First-principles data

HSE06 + SOC predicts that holes in CuGaCl4 (space group P-42c) (remark: The holes are so heavy that they may hop rather than move in bands, which the calculation assumes) has an absolute Seebeck coefficient S(T = 600 K) at doping level N = 1e+18 cm⁻³ of 835 μV K⁻¹, an absolute Seebeck coefficient S(T = 600 K) at doping level N = 1e+19 cm⁻³ of 637 μV K⁻¹, an absolute Seebeck coefficient S(T = 600 K) at doping level N = 1e+20 cm⁻³ of 439 μV K⁻¹ and an absolute Seebeck coefficient S(T = 600 K) at doping level N = 1e+21 cm⁻³ of 245 μV K⁻¹.
r2SCAN + SOC gives holes in SrCa6O(PO4)4 (space group R-3m) (remark: The holes are so heavy that they may hop rather than move in bands, which the calculation assumes) an absolute Seebeck coefficient S(T = 600 K) at doping level N = 1e+18 cm⁻³ of 815 μV K⁻¹, an absolute Seebeck coefficient S(T = 600 K) at doping level N = 1e+19 cm⁻³ of 617 μV K⁻¹, an absolute Seebeck coefficient S(T = 600 K) at doping level N = 1e+20 cm⁻³ of 418 μV K⁻¹ and an absolute Seebeck coefficient S(T = 600 K) at doping level N = 1e+21 cm⁻³ of 212 μV K⁻¹.
HSE06 + SOC gives holes in BaMgBiF (space group P4/nmm) an absolute Seebeck coefficient S(T = 600 K) at doping level N = 1e+18 cm⁻³ of 521 μV K⁻¹, an absolute Seebeck coefficient S(T = 600 K) at doping level N = 1e+19 cm⁻³ of 324 μV K⁻¹, an absolute Seebeck coefficient S(T = 600 K) at doping level N = 1e+20 cm⁻³ of 139 μV K⁻¹ and an absolute Seebeck coefficient S(T = 600 K) at doping level N = 1e+21 cm⁻³ of 68 μV K⁻¹.
HSE06 + SOC gives holes in KMo3Se3 (space group P63/m) an absolute Seebeck coefficient S(T = 600 K) at doping level N = 1e+18 cm⁻³ of -3 μV K⁻¹, an absolute Seebeck coefficient S(T = 600 K) at doping level N = 1e+19 cm⁻³ of -1 μV K⁻¹ and an absolute Seebeck coefficient S(T = 600 K) at doping level N = 1e+20 cm⁻³ of 3 μV K⁻¹.